Calculated properties

With HSE06 ΔSCF on r2SCAN+rVV10 geometries, we obtain for a surface N atom (bonded to 2 H and Si, and to Nb of the adsorbate; donating an H bond to N; 0.1 Å above the adsorbate-free surface's top heavy atom) beside intact adsorbed NbCl5 on β-Si3N4(0001) with 6.0 NH2 and 6.0 NH per nm² (coverage 0.67 per nm²) (remark: its lab check passed, but had no case like this) a N 1s binding energy (referenced to the vacuum level of the adsorbate-free surface, calibrated to one measured line) of 402.82 eV and a N 1s binding energy shift relative to the substrate peak of 2.39 eV. With PBEsol ΔSCF on r2SCAN+rVV10 geometries, we obtain for an N atom (in C4H12NOSi; bonded to 2 C and Si; accepting an H bond from O) of the adsorbed product of the step O-SiMe2(NMe2)* + N2O → O-SiMe(NMe2)(OMe)* + N2 (earlier: SiMe2(NMe2)2 binds at O-H and loses NMe2 as HNMe2) on silanol-terminated SiO$_{2}$ (α-cristobalite, (101) face) with 4.9 single ≡Si–OH sites per nm² (adsorbate coverage of 0.61 per nm²) (remark: its lab check passed, but had no case like this; the product may have lower forms) a N 1s binding energy (referenced to the vacuum level of the adsorbate-free surface, calibrated to one measured line) of 404.82 eV.